DFT results

Q: What does LAK ΔSCF on r²SCAN geometries give for a hydroxyl's O at interstitial H (charge -1; with two electrons trapped on metals) in a-In–Ga–Zn–O with cation ratio In:Ga:Zn = 2:1:3 (remark: a learned potential made the glass; most sites may ionize in a larger cell; some sites aren't minima in HSE06; most sites include a lasting rearrangement of the glass; most sites are probably less stable than at charge +1)?
A: The O 1s binding energy shift scatter (1σ, 29 sites) is 0.46 eV.

Task: estimate the LAK ΔSCF on r²SCAN geometries result for a hydroxyl's O at interstitial H (charge -1; with two electrons trapped on metals) in amorphous In-Zn-O with In:Zn = 1:1 (remark: a learned potential made the glass; most sites may ionize in a larger cell; some sites aren't minima in HSE06; most sites include a lasting rearrangement of the glass; most sites are probably less stable than at charge +1).
Answer: O 1s binding energy shift scatter (1σ, 30 sites) 0.46 eV

Q: What does r²SCAN ΔSCF give for a hydroxyl's O at an O vacancy holding two H (charge +2) in amorphous Ga-Zn-O with Ga:Zn = 1:5 (remark: a learned potential made the glass; some sites include a lasting rearrangement of the glass)?
A: The O 1s binding energy shift scatter (1σ, 7 sites) is 0.37 eV.

Q: What does r²SCAN ΔSCF give for a hydroxyl's O at interstitial H (charge +1) in a-In–Ga–Zn–O with cation ratio In:Ga:Zn = 3:1:1 (remark: a learned potential made the glass; some sites aren't minima in HSE06; some sites include a lasting rearrangement of the glass)?
A: The O 1s binding energy shift scatter (1σ, 32 sites) is 0.36 eV.

Q: What does r²SCAN ΔSCF give for the O atom (of those within 4 Å) whose 1s level changes most at an O vacancy (charge +2) in amorphous In-Ga-Zn oxide (In:Ga:Zn = 1:1:2) (remark: not checked against measurements; a learned potential made the glass; some sites aren't minima in HSE06; most sites include a lasting rearrangement of the glass)?
A: The O 1s binding energy shift scatter (1σ, 35 sites) is 0.48 eV.

Task: estimate the r²SCAN ΔSCF result for the O atom (of those within 4 Å) whose 1s level changes most at an O vacancy holding one H (charge -1; with two electrons trapped on metals) in amorphous InGaZnO4 of low density (5.53 g/cm³) (remark: not checked against measurements; a learned potential made the glass; some sites may ionize in a larger cell; some sites aren't minima in HSE06; some sites include a lasting rearrangement of the glass; most sites are probably less stable than at charge +1).
Answer: O 1s binding energy shift scatter (1σ, 29 sites) 0.55 eV

Q: What does r²SCAN ΔSCF give for a hydroxyl's O at interstitial H (charge -1; with two electrons trapped on metals) in a-In–Ga–Zn–O with cation ratio In:Ga:Zn = 4:1:1 (remark: a learned potential made the glass; some sites may ionize in a larger cell; some sites aren't minima in HSE06; most sites include a lasting rearrangement of the glass; most sites are probably less stable than at charge +1)?
A: The O 1s binding energy shift scatter (1σ, 30 sites) is 0.54 eV.

Task: estimate the r²SCAN ΔSCF result for a hydroxyl's O at interstitial H (charge +1) in amorphous In-Ga-O with In:Ga = 1:2 (remark: a learned potential made the glass; some sites aren't minima in HSE06; some sites include a lasting rearrangement of the glass).
Answer: O 1s binding energy shift scatter (1σ, 32 sites) 0.41 eV

Q: What does HSE06 ΔSCF on r²SCAN geometries give for the O atom (of those within 4 Å) whose 1s level changes most at interstitial H (charge -1) in a-In–Ga–Zn–O with cation ratio In:Ga:Zn = 5:1:3 (remark: not checked against measurements; a learned potential made the glass; some sites include a lasting rearrangement of the glass; most sites probably have a lower form)?
A: The O 1s binding energy shift scatter (1σ, 24 sites) is 0.38 eV.

Q: What does LAK ΔSCF on r²SCAN geometries give for the O atom (of those within 4 Å) whose 1s level changes most at an O vacancy holding one H (charge -1; with two electrons trapped on metals) in amorphous In-Zn-O with In:Zn = 1:5 (remark: not checked against measurements; a learned potential made the glass; most sites may ionize in a larger cell; some sites include a lasting rearrangement of the glass; most sites are probably less stable than at charge +1)?
A: The O 1s binding energy shift scatter (1σ, 19 sites) is 0.30 eV.